With PBEsol, we obtain for Sr2Al2O5 (Ima2) an atomic volume of 12.4 Å³/atom.

Calculations on SrCa3Y2O6 (Cm, #8) with HSE06 yield an atomic volume of 14.2 Å³/atom.

Calculations on YTaNbGe2 (F222) with PET-OMAD-S (machine-learned potential) yield an atomic volume of 19.0 Å³/atom.

Calculations on W2Ru2Cu3Ni (Fmmm, #69) with r²SCAN yield an atomic volume of 13.0 Å³/atom.

With r²SCAN, we obtain for Zr6FeGaSn (P-6) an atomic volume of 20.6 Å³/atom.

Calculations on ordered Hf0.5Ti0.5O2 (P2/c, #13) with r²SCAN (remark: doubtful: the cells may differ in a second way, such as a distortion that only some of them made, so their differences needn't come from the stated change) yield an atomic volume of 11.1 Å³/atom.

With PBEsol, we obtain for Y2N (R-3m, #166) an atomic volume of 20.3 Å³/atom.

With PET-OMAD-S (machine-learned potential), we obtain for Be2Hg8Se6TeS3 (C2, #5) an atomic volume of 25.6 Å³/atom.